DFT results

HSE06 (partly with r²SCAN force constants) + T-matrix and Boltzmann transport gives titanium at an interstitial site (Tiᵢ) in c-boron phosphide (300 K, defect conc. 1E20/cm3, q = +1, 3 unpaired e⁻, relaxation-time approx., excl. free-carrier scattering) (remark: the same calculation in r2SCAN missed its lab check on dopants that give free carriers; leaves out scattering by the defect's spin or reorientation) a phonon frequency at 50% cumulative lattice thermal conductivity of 3.3 THz and a Λph at 50% cumulative κph of 950 nm.

HSE06 (partly with r²SCAN force constants) + T-matrix and Boltzmann transport predicts that iron replacing aluminum (FeAl) in zinc-blende aluminium phosphide (neutral defect with 5 unpaired electrons, concentration 1 × 10²⁰ cm⁻³, T = 300 K, RTA) (remark: the same calculation in r2SCAN missed its lab check; leaves out scattering by the defect's spin or reorientation) has a phonon frequency at 50% cumulative lattice thermal conductivity of 2.4 THz and a Λph at 50% cumulative κph of 230 nm.